Computed values

LaY2InO [P4/mmm]
functional: r²SCAN
cell parameter a: 4.825 Å
lattice parameter c: 5.023 Å

Au4Ba3, (010) surface slab, film thickness ~12 Å
functional: GGA-PBEsol
cell parameter a: 4.355 Å
unit-cell parameter b: 20.82 Å
mean nearest-neighbor separation: 2.998 Å
thickness excluding van der Waals radii: 9.434 Å

C4Ti2VW, (11-20) surface slab, roughly 8 Å in thickness, outermost Ti sites occupied by Nb
functional: DFT-LDA
electronic density of states near the Fermi level (within about 0.2 eV): 0.510 states/eV per atom

BeHg3Te4 [P-43m], neutral Be vacancy defect (Vac_Be), 32-atom cell, μi = μi(pure element)
functional: r²SCAN
remark: doubtful
defect formation enthalpy ΔHf: 1.47 eV

Ag2TlAlS4 [I-4], Hg substituting for Ag (site 1 of 2), 1 in 8
functional: GGA-PBEsol
substitution energy E_sub: 0.48 eV

Au4Mg4Sr3 [Immm]
functional: r²SCAN
cell parameter a: 4.330 Å
unit-cell parameter b: 8.292 Å
lattice parameter c: 15.34 Å

Cu2MnGeS4 [Pmn21], neutral Ge vacancy, 32-atom cell
functional: GGA-PBEsol
total spin magnetic moment of the cell: 16 μB
maximum local spin moment: 3.640 μB

Ge2InNaO6 pyroxene, substitutional P impurity at the O site (P_O) (2-fold site), 1 of 24 replaced
functional: rMS-RPBEl
total spin magnetic moment of the cell: 1 μB
maximum local spin moment: 0.356 μB